According to r2SCAN, CaLaRh2 (space group P4/mmm) has a permittivity at 633 nm (ε1) of -3.3 and a permittivity at 633 nm (ε2) of 15.
At the r2SCAN level, Al<sub>2</sub>NiTa<sub>6</sub> (space group P-62m, no. 189) shows a permittivity at 633 nm (ε1) of 5.5 and a permittivity at 633 nm (ε2) of 26.
According to r2SCAN, La3Y2Mg (space group P4/mmm) has a permittivity at 633 nm (ε1) of -5.9 and a permittivity at 633 nm (ε2) of 19.
At the r2SCAN level, TaHf<sub>3</sub>Sc<sub>3</sub>N<sub>8</sub> (space group R-3m, no. 166) shows a permittivity at 633 nm (ε1) of 1.5 and a permittivity at 633 nm (ε2) of 0.79.
At the r2SCAN level, InNi<sub>5</sub>As (space group P4/mmm, no. 123) shows a permittivity at 633 nm (ε1) of -8.9 and a permittivity at 633 nm (ε2) of 19.
At the r2SCAN level, AuRhNbTa (space group P4mm, no. 99) shows a permittivity at 633 nm (ε1) of 8.5 and a permittivity at 633 nm (ε2) of 25.
According to r2SCAN, CaRu2Ga3 (space group Cmcm) has a permittivity at 633 nm (ε1) of -5.9 and a permittivity at 633 nm (ε2) of 11.
According to r2SCAN, Zn<sub>2</sub>Ag<sub>2</sub>Ba<sub>3</sub> (space group Immm, no. 71) has a permittivity at 633 nm (ε1) of -9.6 and a permittivity at 633 nm (ε2) of 10.
At the r2SCAN level, PtNi<sub>3</sub> (space group Imm2, no. 44) shows a permittivity at 633 nm (ε1) of -15 and a permittivity at 633 nm (ε2) of 24.
According to r2SCAN, Mn<sub>5</sub>WTa<sub>4</sub> (space group P4/mmm, no. 123) has a permittivity at 633 nm (ε1) of 20 and a permittivity at 633 nm (ε2) of 38.
At the r2SCAN level, Cu<sub>3</sub>NiCa<sub>2</sub> (space group P6<sub>3</sub>/mmc, no. 194) shows a permittivity at 633 nm (ε1) of -8.9 and a permittivity at 633 nm (ε2) of 14.
According to r2SCAN, Hf8Pd3In (space group P4/mmm) has a permittivity at 633 nm (ε1) of -0.94 and a permittivity at 633 nm (ε2) of 27.
At the r2SCAN level, Ir<sub>12</sub>Sr<sub>2</sub>Si<sub>7</sub> (space group P-6, no. 174) shows a permittivity at 633 nm (ε1) of 3.9 and a permittivity at 633 nm (ε2) of 21.
According to r2SCAN, SrAg2GaSn (space group I4mm) has a permittivity at 633 nm (ε1) of -2.7 and a permittivity at 633 nm (ε2) of 13.
At the r2SCAN level, ScRhPdCu (space group Pmmm) shows a permittivity at 633 nm (ε1) of 17 and a permittivity at 633 nm (ε2) of 30.
According to r2SCAN, YCeP<sub>2</sub> (space group R-3m, no. 166) has a permittivity at 633 nm (ε1) of 9.7 and a permittivity at 633 nm (ε2) of 12.